First-principles data

We ran hybrid DFT (HSE06) on orthorhombic La2RhTaO7 [Imma] and found that its calculated band gap is 2.07 eV. When orthorhombic Mg10Sb2Te7 [Imm2] is calculated with DD-r²SCANH with spin-orbit coupling, the calculated band gap is 3.03 eV. We ran DFT (r2SCAN) on ZnBe2S3 [Cmc21] and found that its calculated band gap is 4.10 eV. When monoclinic La17GdCu6O36 [C2/m] is calculated with hybrid DFT (HSE06), the calculated band gap is 2.35 eV. We ran r²SCAN+rVV10 on LiCd4Zn6InS12 [P2/m] and found that its calculated band gap is 1.81 eV. We ran hybrid DFT (HSE06) on monoclinic TlInBr3 [P21/c] and found that its calculated band gap is 3.59 eV. We ran HSE06 with spin-orbit coupling on trigonal B3Se2S [P-3m1] and found that its calculated band gap is 2.45 eV. When tetragonal Ag16Be8Ge7RuO32 [I-4] is calculated with hybrid DFT (HSE06), the calculated band gap is 0.88 eV.